Simulation summary

Formula  Symmetry  System  Theory  Result
In2GaN3  Pna21  (100) surface  r2SCAN  ionization potential (IP) 5.3 eV
monoclinic LiNi3O6  C2/m  -  r2SCAN  ΔHf -1.2 eV per atom